Within a study of an altermagnet's splitting in HSE06 (with r2SCAN's k-mesh correction), Ba2 Ni3 O5 (I$\bar{4}$m2) is found to have an average altermagnetic splitting ⟨ΔE⟩ from HSE06 of 0.040 eV.